Simulation summary

Zr3Nb2Sn2Si (space group Fmm2, orthorhombic) was studied in r²SCAN, where its ρ equals 7.56 g/cm^3, its energy relative to the most stable decomposition products equals 50 meV/atom, its cohesive energy per atom equals 5.74 eV atom⁻¹ and its total DOS at the Fermi energy equals 0.63 per eV per atom.

SrCuSb2O5 (space group P-1, triclinic) was studied in r²SCAN, where its ρ equals 5.60 g/cm^3, its energy relative to the most stable decomposition products equals 82 meV/atom, its cohesive energy per atom equals 4.52 eV atom⁻¹ and its total DOS at the Fermi energy equals 0.02 per eV per atom.

NiCu4P3 (space group Cc, monoclinic) (spin-restricted) was studied in r2SCAN+rVV10, where its ρ equals 6.35 g/cm^3, its cohesive energy per atom equals 4.13 eV atom⁻¹ and its total DOS at the Fermi energy equals 0.161 per eV per atom.

MnFe11B24 (space group Pm, monoclinic) was studied in r²SCAN, where its ρ equals 6.03 g/cm^3, its energy relative to the most stable decomposition products equals 63 meV/atom, its cohesive energy per atom equals 5.77 eV atom⁻¹ and its total DOS at the Fermi energy equals 0.18 per eV per atom.

Within r2SCAN+U+rVV10, Fe2Cr2O9 (space group P-1, triclinic) is found to have a ρ of 3.66 g/cm^3 and an energy relative to the most stable decomposition products of 59 meV/atom.

SnIrS4 (space group C2/m) was studied in r2SCAN+rVV10, where its ρ equals 6.05 g/cm^3, its energy relative to the most stable decomposition products equals 28 meV/atom and its cohesive energy per atom equals 4.39 eV atom⁻¹.

Within r²SCAN, SrSnO (space group P4/nmm, tetragonal) is found to have a ρ of 4.50 g/cm^3, an energy relative to the most stable decomposition products of 483 meV/atom, a cohesive energy per atom of 4.13 eV atom⁻¹ and a total DOS at the Fermi energy of 0.67 per eV per atom.

Within r2SCAN+U, CoInO3 (space group P63mc, hexagonal) is found to have a ρ of 6.53 g/cm^3 and an energy relative to the most stable decomposition products of 115 meV/atom.

Al2IrO5 (space group C2/c, monoclinic) was studied in r²SCAN, where its ρ equals 7.07 g/cm^3, its energy relative to the most stable decomposition products equals 92 meV/atom and its cohesive energy per atom equals 5.90 eV atom⁻¹.

Ca2OSe (space group Pnma) was studied in r²SCAN, where its ρ equals 3.64 g/cm^3, its energy relative to the most stable decomposition products equals 92 meV/atom and its cohesive energy per atom equals 5.06 eV atom⁻¹.

Within r²SCAN, GeRu2O6 (space group P-421m, tetragonal) is found to have a ρ of 6.74 g/cm^3, an energy relative to the most stable decomposition products of 8 meV/atom and a cohesive energy per atom of 5.12 eV atom⁻¹.

Within r²SCAN, CrFe3NiAl5 (space group P4mm) is found to have a ρ of 5.51 g/cm^3, an energy relative to the most stable decomposition products of 53 meV/atom, a cohesive energy per atom of 4.29 eV atom⁻¹ and a total DOS at the Fermi energy of 0.37 per eV per atom.

Within r2SCAN+rVV10, Co2RhSb3 (space group Pmn21, orthorhombic) is found to have a ρ of 8.55 g/cm^3, an energy relative to the most stable decomposition products of 97 meV/atom, a cohesive energy per atom of 4.23 eV atom⁻¹ and a total DOS at the Fermi energy of 0.42 per eV per atom.

Na2FeI4 (space group Amm2, orthorhombic) was studied in r2SCAN+U+rVV10, where its ρ equals 4.27 g/cm^3 and its energy relative to the most stable decomposition products equals 92 meV/atom.

Within r²SCAN, LuMn4Si3N (space group Cmcm, orthorhombic) is found to have a ρ of 7.19 g/cm^3 and a cohesive energy per atom of 4.58 eV atom⁻¹.

Within r2SCAN+rVV10, Ni11IrTa6Te12 (space group Cm) is found to have a ρ of 9.59 g/cm^3 and a total DOS at the Fermi energy of 0.45 per eV per atom.

Within r²SCAN, MgScAlSiN4 (space group Pc) is found to have a ρ of 3.29 g/cm^3, an energy relative to the most stable decomposition products of 100 meV/atom and a cohesive energy per atom of 5.68 eV atom⁻¹.

Within r²SCAN, BaVC (space group Pmm2, orthorhombic) is found to have a ρ of 4.11 g/cm^3, an energy relative to the most stable decomposition products of 76 meV/atom, a cohesive energy per atom of 5.12 eV atom⁻¹ and a total DOS at the Fermi energy of 0.40 per eV per atom.

Within r²SCAN, Ba2SnMo2N4 (space group P-1, triclinic) is found to have a ρ of 5.68 g/cm^3, an energy relative to the most stable decomposition products of 82 meV/atom, a cohesive energy per atom of 4.94 eV atom⁻¹ and a total DOS at the Fermi energy of 0.25 per eV per atom.

WMn4Fe (space group Cmmm, orthorhombic) was studied in r²SCAN, where its ρ equals 9.38 g/cm^3, its energy relative to the most stable decomposition products equals 133 meV/atom, its cohesive energy per atom equals 4.12 eV atom⁻¹ and its total DOS at the Fermi energy equals 0.72 per eV per atom.

Within r²SCAN, NiNb2N4 (space group P-1, triclinic) is found to have a ρ of 6.06 g/cm^3, an energy relative to the most stable decomposition products of 94 meV/atom and a cohesive energy per atom of 5.97 eV atom⁻¹.

Within r²SCAN, Al3C (space group P-3m1, trigonal) is found to have a ρ of 2.70 g/cm^3, an energy relative to the most stable decomposition products of 206 meV/atom, a cohesive energy per atom of 4.52 eV atom⁻¹ and a total DOS at the Fermi energy of 0.22 per eV per atom.

Within r²SCAN, SrGaSn5 (space group C2/m, monoclinic) is found to have a ρ of 5.69 g/cm^3, an energy relative to the most stable decomposition products of 101 meV/atom, a cohesive energy per atom of 3.17 eV atom⁻¹ and a total DOS at the Fermi energy of 0.18 per eV per atom.

Mn2Rh3O7(OH) (space group Cm, monoclinic) was studied in r²SCAN, where its ρ equals 6.46 g/cm^3, its energy relative to the most stable decomposition products equals 36 meV/atom and its cohesive energy per atom equals 4.75 eV atom⁻¹.